| Compound | Space group | Case | Theory | Remark | Surface formation energy [J m⁻²] |
|---|---|---|---|---|---|
| Zr15YO12N13(40-41) surface | R3, No. 146 | - | r2SCAN | - | 1.2 |
| Sn4Au4Zr3(311) surface | P-43m, No. 215 | - | r2SCAN | may be polar | 1.4 |
| Zn2MgO3(001) surface | Immm, No. 71 | - | r2SCAN | - | 0.9 |
| Mn13Si2I24(2-1-11) surface | P-3, No. 147 | - | r2SCAN+U+rVV10 | - | 0.2 |
| Pd3Pb3Bi4 | I4/m | (107) surface | r2SCAN+rVV10 | - | 0.7 |
| BeRhMg2B5(111) surface | Pbam, No. 55 | - | r2SCAN | - | 1.9 |
| AgNi4O8 | I4/m | (301) surface | r2SCAN | - | 1.7 |
| Cs2PbTe2 | Ibam | (101) surface | r2SCAN | - | 0.1 |
| Ga31Ho16Sb(10-1) surface | Cm, No. 8 | - | r2SCAN | - | 1.0 |
| cesium hexaiodotitanate (Cs2TiI6) | Fm-3m, No. 225 | (111) face | r2SCAN | - | 0.1 |
| GaCuLi4Se4(100) surface | P21/m, No. 11 | - | r2SCAN | - | 0.3 |
| NiAs-type platinum monobismuthide(11-20) surface | - | - | r2SCAN | - | 0.7 |
| TiMg6O8(10-1) surface | C2/m, No. 12 | - | r2SCAN | - | 1.1 |
| CuZr2N(10-11) surface | P63/mmc, No. 194 | - | r2SCAN | - | 1.4 |
| LuCoGeO5 | Pbam | (201) surface, no spin | r2SCAN | - | 1.6 |
| Ba4SrGe3 | I4/mcm | (102) surface | PBEsol | - | 0.6 |
| TcCd8Hg3Te8Se4(10-1) surface | Cm, No. 8 | - | r2SCAN+rVV10 | may be polar | 0.4 |
| Al2NiBe2GeO8(101) surface | P21/m, No. 11 | - | r2SCAN+U | - | 2.2 |
| LaAl3 | P63/mmc | (10-11) surface | r2SCAN | - | 1.1 |
| Ag4Ru4O13 | R-3m | (01-12) surface | r2SCAN | - | 0.9 |
| Sr4Ga6O12(O2) | R3 | (3-1-21) surface | r2SCAN | - | 1.1 |
| HfTa2ON4 | Cmcm | (023) surface | r2SCAN | - | 1.3 |
| V2Cr2Tl3KCl10F2(2-10) surface | P1, No. 1 | - | r2SCAN | - | 0.1 |
| TlLu7Ge4O20 | P-1 | (10-1) surface | r2SCAN | - | 0.9 |